Calculated properties

compound & symmetry & case & theory & remark & result \\
\hline
*CH3C → *CH2C + *H over Ru(0001) & - & - & optB88-vdW//rev-vdW-DF2 & the same calculation in rev-vdW-DF2 missed its lab check & Ea from the adsorbed reactant 0.56 eV \\
Lu3Ru & Pnma & r2SCAN structure, axes c < a < b & r2SCAN + Boltzmann transport with a constant mean free path & this method missed its lab check; the bands' parts of the mean Hall coefficient nearly cancel, so unequal scattering could change even its sign & ordinary Hall effect (OHE) coefficient in a weak a-axis magnetic field at 295 K (negative for electrons) -7.66 ×10⁻¹⁰ m³/C; ordinary Hall coefficient R0 at 295 K in a weak field parallel to b (negative for electron-like carriers) -14.0 ×10⁻¹⁰ m³/C; ordinary weak-field Hall coefficient at 295 K with the field along the c axis (negative for electron-like carriers) -0.612 ×10⁻¹⁰ m³/C; ordinary RH at 295 K (low-field limit, directional average, negative if electron-like) -7.42 ×10⁻¹⁰ m³/C \\
Si(100)-(2×1), with one H on each dimer atom & - & reaction Si-H* + MoOF4 → Si-F* + MoHOF3, 1.18 nm² cell, gas at 10 Pa & transition-state theory on HSE06-D3(BJ)//r2SCAN+rVV10 & not checked against measurements & activation energy from the local Arrhenius slope for gaseous product desorption at 250 °C 0.42 eV; 250 °C desorption rate constant of the gaseous product, as log10(k/s⁻¹) 12.8 \\
YRe2 & P63/mmc & r2SCAN structure & GGA-PBEsol & - & ⟨vF⟩ 4.10 ×10⁵ m/s \\
bare C54-TiSi2(001) & - & F atom (bonded to C; one of 3 alike) of intact adsorbed CF3COOH, coverage 0.64 per nm² & PBEsol ΔSCF on r2SCAN+rVV10 geometries & not checked against measurements; the thin slab distorts; the surface is metastable, as it has a lower form & F 1s XPS chemical shift referenced to F bonded to C in the free CF3COOH molecule after addition of the adsorbate-free surface's work function -2.27 eV \\
the first intermediate in the aqueous cleavage of the Si-Si bond of Si(SiH3)(NH2)(OH)-SiH3 (a cluster model of silicon with nitrogen) by OH⁻ & - & 3 further explicit waters, etchant at 1 mol/L, associative path; at this point: adduct & B3LYP-D4/C-PCM & - & d(Si–Si) for the bond to the leaving group 2.492 Å \\
Q³ α-cristobalite SiO2(101) surface (4.9 SiOH nm⁻²) & - & band of the antisymmetric Hf-O stretch of O bonded to two Hf (mixed with the motion of the slab's own bonds; one mode per cell) at the reacting site after the step Hf-O-H* + HfCl4 → Hf-O-HfCl3* + HCl (earlier: HfCl4 binds at O-H and loses Cl as HCl, then H2O replaces the grafted group's Cl with OH, releasing HCl (three times)), 1.6 nm² cell & r2SCAN+rVV10 & the product may have lower forms & average bond length for the stretching mode 1.955 Å; Cartesian harmonic force constant k coupling the two atoms along their bond 17.5 eV/Å² \\
ZnEt2 adsorbed on 4H-SiC(0001), with one H on each top Si atom & - & coverage 0.64 per nm², intact & r2SCAN+rVV10 & - & shortest nonbonded Zn···H distance between adsorbate Zn and surface H 3.02 Å \\
amorphous Al2O3 with 7.2 OH per nm² & - & reaction Mo(cht)(CO)3 → Mo(cht)(CO)2* + CO (Mo(cht)(CO)3 = tricarbonyl(cycloheptatriene)molybdenum) at a full inhibitor layer of (dimethylamino)trimethylsilane (bound by SiMe3(NMe2) + H* → SiC3H9* + C2H7N; 2.7 per nm²), less one molecule per cell,, 1.11 nm² cell, gas at 10 Pa & transition-state theory on ωB97M-V//r2SCAN+rVV10 & not checked against measurements; one patch of a glass that a learned potential made; the slab has a lower form; with estimated vibrations & activation energy from the local Arrhenius slope for gaseous product desorption at 250 °C 0.23 eV; 250 °C desorption rate constant of the gaseous product, as log10(k/s⁻¹) 12.1 \\
gas-phase dissociative ionization e⁻ + GeF(dmamp) → GeF⁺ + dmamp + 2 e⁻ & - & dmamp: 1-dimethylamino-2-methyl-2-propoxo & B2GP-PLYP-D3(BJ)//ωB97X-D3(BJ) & not checked against measurements & thermodynamic threshold (T = 0 K) 12.43 eV \\
the reaction Al(N(CH3)2)(Cp)* → Al(N(CH3)2)* + (Cp)* on Al/Co-terminated CoAl(110) & - & - & harmonic transition-state theory on optB88-vdW//rev-vdW-DF2 & the same calculation in rev-vdW-DF2 missed its lab check on barriers & log10(kf/s⁻¹) at 200 °C 9.8; log10(kf/s⁻¹) at 300 °C 10.5; log10(kf/s⁻¹) at 400 °C 11.0; base-10 logarithm of the per-site reverse rate constant in s⁻¹ at 300 °C and unit coverages 10.3 \\
gas-phase reaction RuF5 + N2H4 → Ru(NH2NH)F4 + HF & - & - & PW6B95-D3(BJ)//ωB97X-D3(BJ) & the same calculation in ωB97M-V missed its lab check on activation energies & enthalpy of activation at 298 K (doublet pathway, from separated reactants) -107.6 kJ/mol \\
gaseous HfCp2Cl & - & name: chlorobis(cyclopentadienyl)hafnium & PBE0-D3(BJ)//ωB97X-D3(BJ) & not checked against measurements & VIE 5.95 eV; adiabatic IE 5.90 eV; vertical electron affinity 0.18 eV; AEA 0.39 eV; anion vertical electron detachment energy (VEDE) 0.50 eV \\
amorphous phase of In-Ga-Zn-O with 4:2:3 cation stoichiometry & - & Zn atom (bonded to 4 O at 1.93 to 2.00 Å) (the higher in coupling of 2 such), defect-free, quenched sample 3 & r2SCAN with semicore states & such values missed their lab check; a learned potential made the glass & ⁶⁷Zn C_Q 13.2 MHz \\
gaseous TeO3 & - & name: tellurium trioxide & ωB97M-V//ωB97X-D3(BJ) & - & AEA 3.93 eV \\
H + He system (two neutral atoms in free space) & - & lowest electronic state found, relative to the separate atoms & scalar-relativistic CCSD(T) & not checked against measurements & V(r = 0.25 Å) 39.14 eV; V(r = 0.3 Å) 26.81 eV; V(r = 0.35 Å) 19.27 eV; V(r = 0.4 Å) 14.48 eV; V(r = 0.45 Å) 11.33 eV; V(r = 0.5 Å) 9.144 eV \\
W (110), bare & - & bis(tert-butylimido)bis(dimethylamido)molybdenum adsorbed on a full inhibitor layer of 3-hexyne (bound by hexyne → C6H9* + ½ H2; 3.4 per nm²), less one molecule per cell,, 1.48 nm² cell & rev-vdW-DF2//r2SCAN+rVV10 & not checked against measurements & energy of molecular adsorption, with negative values meaning bound -0.78 eV \\
180° domain wall on (010) in ferroelectric orthorhombic Pca2_1 ZrO2 with Gd substituted for Zr at the wall & - & with the tetragonal pattern kept and the polar layers in register, charge -1, defect at (0, 0, 0) of the non-polar parent's cell, one defect per 54 Å² of wall & LDA on r2SCAN+rVV10 geometries & not checked against measurements; the wall slides freely from some places; uncorrected for its images' field, which can attract the wall & domain-wall binding energy of the defect (positive = bound) 0.236 eV \\
clean Cu(111) vs. amorphous SiO2 with 4.1 OH/nm² & - & initial uptake of (cyclopentadienyl)trimethoxohafnium with no inhibitor, precursor at 10 Pa & transition-state theory on rev-vdW-DF2//r2SCAN+rVV10 (no better than guessing on published processes) & this method missed its lab check on sticking probabilities; first steps on ideal surfaces, not a film's selectivity; one patch of a glass that a learned potential made; the limits are for a further step that takes 1 s or no time; the slab has a lower form; this approach missed its lab check on selectivity & lower limit of log10 of the uptake-rate ratio Cu(111)/SiO2 at 150 °C -7.9; lower limit of log10 of the uptake-rate ratio Cu(111)/SiO2 at 250 °C -9.7; lower limit of log10 of the uptake-rate ratio Cu(111)/SiO2 at 350 °C -9.7; upper limit of log10 of the uptake rate on Cu(111) over that on SiO2 at 150 °C -6.7; upper limit of log10 of the uptake rate on Cu(111) over that on SiO2 at 250 °C -6.6; upper limit of log10 of the uptake rate on Cu(111) over that on SiO2 at 350 °C -5.5 \\
Si–Si bond cleavage by water in the presence of aqueous ethylenediamine in the Si model cluster Si(SiH3)(OH)2-SiH3 & - & 3 further explicit waters, etchant at 1 mol/L, associative path & PBE0-D3(BJ)/SMD//B3LYP-D4 & this method missed its lab check; the change with temperature is unreliable & decadic logarithm of the Eyring–Polanyi rate per bond in s⁻¹ at 80 °C with etchant at 1 mol dm⁻³ 3.7 \\
free-standing (001) slab of tetragonal (P42/nmc) ZrO2 with 6 cation layers & - & indexed on a 3.6 × 3.6 × 5.2 Å cell, bare & r2SCAN+rVV10 & not checked against measurements & effective CN in cation plane 1, numbered from the surface inward and averaged over both faces 4.6; effective CN in cation plane 2, numbered from the surface inward and averaged over both faces 5.8; effective CN in cation plane 3, numbered from the surface inward and averaged over both faces 6.2 \\
AlN(10-10), with one OH on each top Al and one H on each top N, after replacing 4.3 OH per nm² by F & - & 0.93 nm² cell & r2SCAN+rVV10 & the starting surface has a lower form & average Bader charge on added F atoms coordinated to 1 Al -0.89 e; d(F-Al), mean for added F bonded to 1 Al 1.668 Å \\
amorphous phase of In-Ga-Zn-O with 1:2:1 cation stoichiometry & - & Ga atom (bonded to 5 O; 3.98 Å from the defect) at an O vacancy holding two H (charge +2; as one H on metal and a hydroxyl; the missing O was bonded to 2 In, 1 Ga and 1 Zn; nearest metals Zn at 2.0 Å, Ga at 2.1 Å, In at 2.5 Å, In at 2.9 Å and Ga at 3.2 Å) & r²SCAN & such values missed their lab check; a learned potential made the glass & ⁷¹Ga NMR quadrupolar coupling parameter C_Q 14.7 MHz; quadrupolar asymmetry 0.70 \\
vacancy-compensated Ba-doped Pca2₁ HfO2, Ba on 3.12% of cation sites and vacancies on 1.56% of O sites & - & clamped to the polar phase's (001) plane at +2% biaxial strain, in its own lowest orientation, one quasi-random Hf31BaO63 cell & r²SCAN & not checked against measurements & energy above the polar Pca2_1 film -16.4 meV per formula unit \\